Calculations on gold(III) phosphate (space group #15) with AFQMC on cohesion (against r2SCAN) yield an AFQMC correction to E_coh of -0.10 eV/atom.